| crystal | space group | method | atomic volume [Å³ per atom] |
|---|---|---|---|
| RbSc3Se4 | P63/mmc | r²SCAN | 23.8 |
| CoIn8 | I422 | r²SCAN | 24.9 |